Computed values

We ran BEEF-vdW on a Hg atom occupying a Ga lattice site in hexagonal BaSr₂Ga₂Al₃ [P6₃/mmc, No. 194] (1 of 8 replaced) and found that its electronic density of states near the Fermi level (within about 0.4 eV) is 0.453 states/eV per atom.
When TiTe [P4/nmm] is calculated with DFT (LDA), the electronic density of states near the Fermi level (within about 0.4 eV) is 0.815 states/eV per atom.